Calculated properties

According to r2SCAN meta-GGA, Ba4SrIn5 [P4/mmm] has a V/N of 38.2 A^3/atom.

At the r2SCAN meta-GGA level, tetragonal La$_2$Ir$_4$GeP$_3$ [P-4m2] shows a N(E$_F$) including spin-orbit coupling of 0.49 per eV per atom.

At the r2SCAN meta-GGA level, tetragonal Y$_5$AlSe$_4$ [I4/m] shows a V$_{zz}$ at the Al nucleus of 0.73 ×10²¹ V/m², an Al-site field-gradient asymmetry parameter of 0.00, a magnitude of the Al quadrupole coupling constant of 2.59 MHz, a maximum aluminum nuclear quadrupole resonance (NQR) frequency of 0.778 MHz, a V$_{zz}$ at the Se nucleus of 2.12 ×10²¹ V/m² and a Se-site field-gradient asymmetry parameter of 0.60.

According to r2SCAN meta-GGA, GdMoC2 [Pnma] has a number of 5d electrons per gadolinium atom in filled states of 2.1, a number of 4f electrons per gadolinium atom in filled states of 7.1, a barycentre of the filled part of the Gd 4f band referenced to the Fermi energy of -4.27 eV, a number of 4d electrons per molybdenum atom in filled states of 4.8, a number of 2p electrons per carbon atom in filled states of 3.1 and a barycentre of the filled part of the C 2p band referenced to the Fermi energy of -3.32 eV.